Computed values

r2SCAN predicts that Ir3Ni (R-3m) has an electronic DOS at the Fermi energy of 0.99 per eV per atom.